ordered NbAs₀.₅P₀.₅ in Imm2 ([100], [010] shear strain component = +1.8%) was studied in PET-OMAD-S (machine-learned potential), where its ΔE vs. the undeformed cell equals 2.550 meV atom⁻¹ and its shearing stress (τ) equals 2.807 GPa.

Within SevenNet-l3i5 (machine-learned potential), MgTiGeO₅ in Amm2 (ε_biax = +2.4% in the (010) plane, all other strains zero) is found to have a ΔE vs. the undeformed cell of 13.25 meV atom⁻¹ and an average in-plane normal stress (+ tensile, − compressive) of 7.268 GPa.

Ta2O5 in Pmm2 (+2% biaxial strain in the (001) plane) was studied in PBEsol, where its ΔE vs. the undeformed cell equals 11.45 meV atom⁻¹ and its average in-plane normal stress (+ tensile, − compressive) equals 7.607 GPa.

GaAl₃P₂As₂ in Pm ((001) in-plane biaxial strain of +2%) was studied in GFN1-xTB (tight binding), where its ΔE vs. the undeformed cell equals 6.980 meV atom⁻¹ and its average in-plane normal stress (+ tensile, − compressive) equals 2.498 GPa.

Within PBE, Na3Ag2F5 in Immm (+2% uniaxial strain along [001], other dimensions held) is found to have a ΔE vs. the undeformed cell of 0.970 meV atom⁻¹ and a σ (uniaxial, tension positive) of 1.395 GPa.

Within PET-MAD-S 1.6+D3(BJ) (machine-learned potential), Ba3Cd2As4 in C2/m (-2.4% uniaxial strain along [010]) is found to have a ΔE vs. the undeformed cell of 3.345 meV atom⁻¹ and a σ (uniaxial, tension positive) of -1.520 GPa.

A free-standing 2D crystal of Ge₂SbScSe₅ (isotropic in-plane strain of +2%) was studied in PBEsol, where its ΔE vs. the undeformed cell equals 5.857 meV atom⁻¹ and its mean in-plane 2D stress (positive = tensile) equals 3.217 N/m.

Within PET-OMat-S (machine-learned potential), HfSiO₄ in I4₁/amd ([100], [001] shear strain component = +3.38%) is found to have a ΔE vs. the undeformed cell of 4.290 meV atom⁻¹ and a shearing stress (τ) of 3.669 GPa.

Within r2SCAN, Si3Ge5 in Pmm2 (+1.5% biaxial strain in the (100) plane, other dimensions held) is found to have a ΔE vs. the undeformed cell of 5.742 meV atom⁻¹ and an average in-plane normal stress (+ tensile, − compressive) of 3.015 GPa.

ScGa3N4 in Pm-3m (+1% biaxial strain in the (110) plane) was studied in rSCAN, where its ΔE vs. the undeformed cell equals 3.003 meV atom⁻¹ and its average in-plane normal stress (+ tensile, − compressive) equals 5.268 GPa.

Within SevenNet-0 (machine-learned potential), Al in Fm-3m (-2.4% biaxial strain in the (110) plane) is found to have a ΔE vs. the undeformed cell of 6.153 meV atom⁻¹ and an average in-plane normal stress (+ tensile, − compressive) of -2.488 GPa.

altaite (PbTe) (uniaxial strain ∥ [111]: -0.75%) was studied in GFN1-xTB (tight binding), where its ΔE vs. the undeformed cell equals 0.235 meV atom⁻¹ and its σ (uniaxial, tension positive) equals -0.303 GPa.

A free-standing 2D crystal of SnO (-0.5% uniaxial strain along the shortest lattice vector) was studied in SevenNet-l3i5 (machine-learned potential), where its ΔE vs. the undeformed cell equals 0.016 meV atom⁻¹ and its σ_2D (uniaxial, tensile positive) equals -0.029 N/m.

Within PET-OMat-S (machine-learned potential), ordered Ge₀.₂Si₀.₈C in I4̄m2 ((001) in-plane biaxial strain of +0.8%) is found to have a ΔE vs. the undeformed cell of 1.584 meV atom⁻¹ and an average in-plane normal stress (+ tensile, − compressive) of 3.020 GPa.

Sr3ZrHf2O9 in P4/mmm (+3% biaxial strain in the (001) plane) was studied in PBEsol, where its ΔE vs. the undeformed cell equals 28.45 meV atom⁻¹ and its average in-plane normal stress (+ tensile, − compressive) equals 10.19 GPa.

Within GFN1-xTB (tight binding), Ga2AlP3 in P3m1 (+1% biaxial strain in the (11-20) plane, other dimensions held) is found to have a ΔE vs. the undeformed cell of 2.246 meV atom⁻¹ and an average in-plane normal stress (+ tensile, − compressive) of 1.592 GPa.